First-principles data

r2SCAN+rVV10 gives the Pd3Sn(100)/In4Se3(010) interface (remark: this method failed a lab check: work of separation) an ideal work of separation of 1.33 J m-2.
r2SCAN+rVV10 predicts that the BaSb2O6(10-12)/Ba4Sb2O(001) interface has an ideal work of separation of 1.56 J m-2, a shortest nearest-neighbor distance across the interface of 2.51 Å and an interface dipole potential of 1.53 eV.
r2SCAN+rVV10 predicts that Pnma MoO3(100) on P21/c La2SiO5(100) has an ideal work of separation of 0.42 J m-2, a shortest nearest-neighbor distance across the interface of 2.72 Å and an interface dipole potential of 1.59 eV.
r2SCAN+rVV10 gives P63/mmc Ti(0001) on P6322 BaAl2O4(0001) (remark: this method failed a lab check: work of separation) an ideal work of separation of 2.50 J m-2.
r2SCAN+rVV10 gives the Cr(110)/TiSi(110) interface an ideal work of separation of 3.54 J m-2, a shortest nearest-neighbor distance across the interface of 2.35 Å and a work function difference (Cr minus TiSi) of 0.68 eV.
r2SCAN+rVV10 gives Pnma YScO3(100) on Pm-3m PbTiO3(110) an ideal work of separation of 2.68 J m-2, a shortest nearest-neighbor distance across the interface of 2.00 Å and an interface dipole potential of 0.29 eV.
r2SCAN+rVV10 gives the Al(111)–MnP-structured IrSi(011) interface (remark: this method failed its lab check) an ideal work of separation of 2.61 J m-2, a work of adhesion (capped at twice the metal surface energy) of 2.06 J m-2 and a contact angle of 0 deg.
r2SCAN+rVV10 gives the OsSb2(110)/CuBSe2(101) interface an ideal work of separation of 1.06 J m-2, a shortest nearest-neighbor distance across the interface of 2.48 Å and an interface dipole potential of -0.34 eV.